According to r2SCAN-D4/SMD//B3LYP-D4, the aqueous reaction H2O + Hf(OH)3(OHf(OH)3) → Hf(OH)4 + Hf(OH)4 (undissociated molecules at 1 mol/L in pure water, no explicit solvent) (remark: checked against only a few measurements) has a change in Gibbs energy on reaction at 25 °C of 6.4 kJ mol⁻¹. At the DFT (r2SCAN) level, a substitutional fluorine impurity (F_O) in amorphous In-Ga-Zn-O of composition In:Ga:Zn = 2:1:1 (charge -1, as a fluoride ion, with two electrons trapped near it, with F bonded to In at 2.05 Å, Ga at 2.24 Å) (remark: a learned potential made the glass) shows a harmonic frequency of the defect's highest localized mode with the host clamped of 404 cm^-1 and a Bader charge q_Bader of that F of -0.78 e. According to hybrid DFT (HSE06), an N vacancy near the interface, SiO₂ on Si₃N₄ (3.1 Å from interface 1 in a-Si₃N₄, coordinated by 3 Si) (remark: one site in one model; a nearby site is lower; a lower state of another sort isn't counted; not converged with the cell's size; this method missed its lab check) has an effective correlation energy U_eff at charge state -2 of -1.29 eV and an effective correlation energy U_eff at charge state -3 of 1.36 eV. At the harmonic transition-state theory on RPBE//rev-vdW-DF2 level, the decomposition of adsorbed SiCl₂N(CH₃)₂ to adsorbed SiClN(CH₃)₂ and adsorbed Cl on the silicon-terminated (101̄1) face of hexagonal MoSi₂ shows a log10 of the forward rate coefficient in s⁻¹ at 200 °C of 9.0, a log10 of the forward rate coefficient in s⁻¹ at 300 °C of 9.7, a log10 of the forward rate coefficient in s⁻¹ at 400 °C of 10.2 and a 300 °C reverse rate constant per site at unit coverages, log10(k/s⁻¹) of 5.7. At the HSE06 ΔSCF on r2SCAN+rVV10 geometries level, a C atom (bonded to 2 O and C) of intact adsorbed acetic acid on a-InGaZnO₄ with OH coverage of 6.9 nm⁻² (at a coverage of 0.86/nm²) (remark: not checked against measurements; one small patch, and a learned potential made the glass; the surface is metastable, as it has a lower form; less sure, as electrons probably drifted into a level that the hole pulls down) shows a C 1s XPS chemical shift referenced to the C atom bonded to C and 2 O in the free AcOH molecule of -0.95 eV. According to transition-state theory on rev-vdW-DF2//r2SCAN+rVV10, the reaction [C2H5O]* + Ru(tmm)(CO)3 → [C2H5O]Ru(tmm)(CO)2* + CO (Ru(tmm)(CO)3 = tricarbonyl(trimethylenemethane)ruthenium) at a full inhibitor layer of ethanol (bound by EtOH + OH* → C2H5O* + H2O; 5.9 per nm²), less one molecule per cell, on amorphous HfO2 with 6.7 OH per nm² (1.19 nm² cell, gas at 10 Pa) (remark: not checked against measurements; a higher saddle may lie on the way; from a constrained structure, not a true saddle; one patch of a glass that a learned potential made; the constraint may raise the top; with estimated vibrations) has a log10 of the net turnover frequency in s⁻¹ at 150 °C, neglecting competing reactions of -36.1, a log10 of the net turnover frequency in s⁻¹ at 250 °C, neglecting competing reactions of -29.3 and a log10 of the net turnover frequency in s⁻¹ at 350 °C, neglecting competing reactions of -24.7. At the r2SCAN on HSE06 geometries level, an interstitial cobalt atom adjacent to substitutional germanium (Coᵢ–Ge_{Si}) in c-silicon (charge +1, spin 1, about C2v symmetry, nucleus: Si with 4 Si at 2.36 to 2.39 Å and 1 Co at 2.75 Å, 2.75 Å from the atom with the most spin, mean of 4 alike) shows a site spin magnetisation (Voronoi-cell integration) of -0.004 electrons. At the r2SCAN on r2SCAN+rVV10 geometries level, a surface N atom (bonded to 2 H and Si, and to Hf of the adsorbate; donating an H bond to N; 0.1 Å above the adsorbate-free surface's top heavy atom) beside intact adsorbed Hf(OiPr)4 on β-Si3N4(0001) with 6.0 NH2 and 6.0 NH per nm² (coverage 0.67 per nm²) shows a Bader effective charge of nitrogen in the ground state of -1.64 e and a Bader charge of N with the core hole (hole charge included) of -1.46 e. According to ωB97M-V/SMD//B3LYP-D4, the aqueous cleavage of the Si-O bond of SiF3-OSi(CH3)3 (a cluster model of a silylated oxide or low-k film) by acid hydrolysis with H3O⁺ (with 3 extra explicit water molecules and 1 M etchant, via an associative route) (remark: this method missed its lab check; no saddle was found, so a constrained structure stands in for it) has a relative Gibbs energy of TS1 (Si-O formation, 25 °C, separated reactants taken as zero) of 56.1 kJ mol⁻¹. According to transition-state theory on PBE0-D3(BJ)//ωB97M-V with Lindemann falloff, the gas-phase reaction CH2ICHO → CH2CO + HI (remark: the same calculation in ωB97M-V missed its lab check on main-group rates) has a log10 of the rate constant in s⁻¹ at 300 °C in 100 Pa of N₂ of -4.3. According to PBE0-D3(BJ), gaseous InF3(OMe2) has a permanent dipole moment of 5.47 D, an energy of the highest occupied molecular orbital of -9.63 eV, a computed ΔE_HOMO-LUMO of 7.67 eV, a ZPVE of 229.0 kJ mol⁻¹, a standard-state entropy at 298 K of 437 J/(mol K) and a strongest IR band position (harmonic) of 608 cm^-1. According to binary-encounter-Bethe (BEB) theory on Hartree-Fock orbitals with an ωB97M-V threshold, gaseous Sc(MeCp)3 (name: tris(methylcyclopentadienyl)scandium) (remark: not checked against measurements; Hartree-Fock's electronic state may differ from DFT's) has a maximum total EI cross section of 43.9 Å² and an energy of the electron-impact ionisation cross-section maximum of 73 eV. At the RPBE ΔSCF on r2SCAN+rVV10 geometries level, an O atom (bonded to C; O-C 1.13 Å) of intact adsorbed Mo(CO)6 on Mo(110) surface with a 1/2 ML (2×1) oxygen overlayer in threefold sites (at a coverage of 0.89/nm²) (remark: its lab check passed, but had no case like this; at best metastable, as a reacted form is lower) shows an O 1s core-level binding energy relative to EF (calibrated against one experimental peak) of 533.00 eV. At the r2SCAN ΔSCF on r2SCAN+rVV10 geometries level, a Si atom (in Cl5Si2; bonded to 2 Cl and Si, and to Co of the surface) of reacted Si2Cl6 (split into Cl5Si2 (on Co) and Cl (on Co and Si)) on bare CoSi2(111), ending in a Si-Co-Si trilayer (coverage 0.91 per nm²) (remark: not checked against measurements; other products may be lower) shows an EB(Si 2p3/2) + Φ(adsorbate-free surface) − EB(Si 2p3/2, Si bonded to 3 Cl and Si in Si₂Cl₆ gas) of -3.23 eV, an initial-state component of the Si 2p3/2 binding-energy shift with respect to Si bonded to 3 Cl and another Si in the free Si₂Cl₆ molecule (vacuum-referenced by adding the adsorbate-free surface's work function) of -0.82 eV and a ΔBE_final-state(Si 2p3/2) relative to Si bonded to 3 Cl and Si in Si₂Cl₆(g) after adding Φ of the adsorbate-free surface of -2.41 eV. At the ωB97M-V//r2SCAN+rVV10 level, the reaction Zr* + 4 F* + 2 CO(g) → Zr vacancy + ZrF4(CO)2(g) at a top Zr atom (originally bonded to 6 F) on β-ZrF4(-111) (1.80 nm² cell) (remark: not checked against measurements) shows a ΔE_overall per atom removed of 2.20 eV. According to r2SCAN+SOC + Boltzmann transport with a constant mean free path, V2GeC (P63/mmc) (r2SCAN structure) (remark: the same calculation in r2SCAN missed its lab check; the mean Hall coefficient's sign depends on the scattering that is assumed) has an ordinary Hall coefficient R0 at 295 K in a weak field parallel to a (negative for electron-like carriers) of -1.72 ×10⁻¹⁰ m³/C, a RH (ordinary, B → 0, B ∥ c, T = 295 K, negative if electron-like) of -0.182 ×10⁻¹⁰ m³/C and a directionally averaged low-field Hall coefficient R0 at T = 295 K of -1.21 ×10⁻¹⁰ m³/C.